DFT results

Task: estimate the r²SCAN shifted to the HSE06 gap result for cubic La3Sc5O12 (#230).
Answer: photon energy hν at the 10 per micron onset of direct absorption 6.36 eV, α_direct at λ = 589 nm 0.00 per μm and ideal solar conversion efficiency of a 0.5 micron thick PV cell without phonon-assisted absorption 0.0 %

Q: What does r²SCAN give for tetragonal MgHfGa6 (#123)?
A: The imaginary part of the interband dielectric function at 0.5 eV is 122, the imaginary part of the interband dielectric function at 0.75 eV is 93, the imaginary part of the interband dielectric function at 1 eV is 78, the imaginary part of the interband dielectric function at 1.25 eV is 63, the imaginary part of the interband dielectric function at 1.5 eV is 50 and the imaginary part of the interband dielectric function at 2 eV is 32.